Computed values

an La atom occupying an Ti site in amorphous TiSi (site average) was studied in RPBE on r²SCAN geometries (remark: not checked against measurements; a learned potential made the glass; some hops differ from the host atom's; only 1 site gave a value; sites were chosen for an easy hop of the host's atom), where its activation energy of the vacancy hop relative to Ti's own (barrier difference less binding) equals -1.34 eV.